ordered Hf0.75Zr0.25N in Pm-3m / PBE / formation energy per atom: -1.8 eV/atom
C2 Hf1 Si1 in P3m1 / LDA (remark: doubtful: it includes the strain energy of another functional's geometry) / formation energy per atom: -0.1 eV/atom